{"compound": "Ca9Sn3O2", "space_group": "P-3m1", "system": "In at the Sn position (In_{Sn}) (site 2 of 2), 1 out of 6", "method": "GGA-PBEsol", "substitution energy [eV]": 1.12}
{"compound": "V4MoCr3", "space_group": "Pmmm", "system": "Co substituting for Cr (14-fold site), 1 in 12", "method": "PET-OMat-S (machine-learned potential)", "substitution energy [eV]": -0.44}
{"compound": "Hf5TiN6", "space_group": "R32", "system": "Zr at the Hf position (Zr_{Hf}) (site 1 of 2), 1 out of 20", "method": "HSE", "substitution energy [eV]": -0.10}
{"compound": "BiAs3S6", "space_group": "P21/m", "system": "Te at the S position (Te_{S}) (site 1 of 6), 1 out of 24", "method": "vdW-DF-cx", "remark": "doubtful: it includes the strain energy of another functional's geometry", "substitution energy [eV]": 0.53}
{"compound": "Sn2SiGe3", "space_group": "P1", "system": "Bi at the Ge position (Bi_{Ge}) (site 3 of 6), 1 out of 12", "method": "WC", "remark": "doubtful: it includes the strain energy of another functional's geometry", "substitution energy [eV]": 0.82}
{"compound": "TaC", "space_group": "P63/mmc", "system": "Zr substituting for Ta, 1 in 18", "method": "r²SCAN", "substitution energy [eV]": -0.26}
{"compound": "lithium hexatitanate (Li2Ti6O13)", "space_group": "C2/m", "system": "Sn at the Ti position (Sn_{Ti}) (site 2 of 3), 1 out of 12", "method": "r²SCAN", "substitution energy [eV]": 5.08}
{"compound": "dimagnesium silicate (Mg2SiO4)", "space_group": "Cmc21", "system": "Cu at the Mg position (Cu_{Mg}) (4-fold site), 1 out of 20", "method": "GGA-PBEsol", "substitution energy [eV]": 4.65}
{"compound": "L12 TiPd3", "system": "W at the Ti position (W_{Ti}), 1 out of 8", "method": "r²SCAN", "substitution energy [eV]": 3.58}
{"compound": "La2ScZn3Ga4", "space_group": "C222", "system": "Au at the Zn position (Au_{Zn}) (4-fold site), 1 out of 9", "method": "GGA-PBEsol", "substitution energy [eV]": -0.83}
{"compound": "Ga6TeSe2S3", "space_group": "P3m1", "system": "Cd at the Ga position (Cd_{Ga}) (site 3 of 6), 1 out of 18", "method": "r²SCAN+D3(BJ)", "substitution energy [eV]": 0.89}
{"compound": "Cu10Sn3", "space_group": "P63/m", "system": "Ni at the Cu position (Ni_{Cu}) (site 1 of 4), 1 out of 20", "method": "r²SCAN", "remark": "doubtful", "substitution energy [eV]": 0.02}
{"compound": "Au2ZnGa2", "space_group": "P63/mmc", "system": "Cd substituting for Au, 1 in 12", "method": "GGA-PBEsol", "substitution energy [eV]": 0.85}
{"compound": "Ti4Co7Ge6", "space_group": "Im-3m", "system": "Ga at the Co position (Ga_{Co}) (6-fold site), 1 out of 14", "method": "optB88-vdW", "remark": "doubtful: it includes the strain energy of another functional's geometry", "substitution energy [eV]": 3.19}
{"compound": "CuAl2-type Ta2Ni", "space_group": "I4/mcm", "system": "Sn at the Ta position (Sn_{Ta}), 1 out of 16", "method": "PET-OMat-S (machine-learned potential)", "substitution energy [eV]": 0.54}
{"compound": "Sc4IrCo2", "space_group": "R-3m", "system": "Al at the Co position (Al_{Co}), 1 out of 8", "method": "GGA-PBEsol", "substitution energy [eV]": -0.14}